DFT results

Crystal	Space group	Theory	Result
Hf₂CTe	P6₃/mmc, hexagonal	r²SCAN	bare plasma frequency ω_pl 3.44 eV; RMS Fermi velocity 6.77 ×10⁵ m/s; ρ_0λ product 28.8 ×10⁻¹⁶ Ω m²; lowest plasma frequency ω_p 2.84 eV; maximum plasma frequency 3.71 eV; resistivity–mean free path product along the best axis 24.4 ×10⁻¹⁶ Ω m²
Mn₃V₂Zr	P4/mmm, tetragonal	r²SCAN	avg. Bader charge (Zr) 0.87 e; avg. Bader charge (V) 0.50 e; avg. Bader charge (Mn) -0.62 e
TlPF₆	R3̄m, rhombohedral	r²SCAN	ΔE(VB1–VB2) 0.96 eV
La3Al11	Immm	r²SCAN	elastic stiffness constant C11 137 GPa; elastic stiffness constant C12 45.3 GPa; elastic stiffness constant C13 46.4 GPa; elastic stiffness constant C22 125 GPa; elastic stiffness constant C23 46.6 GPa; elastic stiffness constant C33 125 GPa
ZrPtSr₂O₆	Fm3̄m, cubic	r²SCAN	band gap pressure coefficient 26.8 meV/GPa; theoretical dE_g/d ln V -4.84 eV; theoretical dE_g^dir/d ln V -4.85 eV; bulk modulus 181 GPa
Rh₅La₇	C2/m, monoclinic	r²SCAN	electronic density of states at the Fermi level N(E_F) 0.62 per eV per atom
AgCa₂Si	Fm3̄m, cubic	r²SCAN	CIELAB lightness L* 75; CIE 1976 a* coordinate 4; b* value -4; C* value in CIELAB color space 6
AgPbSeF	P4/nmm	r²SCAN	average electron effective mass 0.74 m₀
LiTi2(AsO4)3	R-3c	r²SCAN	volume 13.4 Å³/atom
CrCaF₄	I4/mcm, tetragonal	r²SCAN+U shifted to the HSE06 gap	photon energy at which the direct absorption coefficient reaches 1 μm⁻¹ 5.63 eV; theoretical optical absorption onset relative to E_g 1.14 eV; photon energy at which the direct absorption coefficient reaches 10 μm⁻¹ 9.45 eV; direct-transition absorption coefficient α(589 nm) 0.00 per μm; ideal solar cell efficiency for a 0.5 μm thick absorber with direct absorption only 0.0 %
PdSc₂Si	P2₁/m, monoclinic	r²SCAN	elastic stiffness constant C11 184 GPa; elastic stiffness constant C12 81.4 GPa; elastic stiffness constant C13 60.5 GPa; elastic stiffness constant C22 179 GPa; elastic stiffness constant C23 82.3 GPa; elastic stiffness constant C33 131 GPa
Al₃GaFe₄	Pmmm, orthorhombic	r²SCAN	formation energy from the elements -0.22 eV atom⁻¹